Computed values

vdW-DF-cx predicts that AsBiBr4Sb2Sr8 (Pm, monoclinic) (remark: doubtful: it includes the strain energy of another functional's geometry) has an energy of mixing from Sr4SbAsBr2 and Sr4BiSbBr2 in the P21/m structure of 3.319 meV/atom.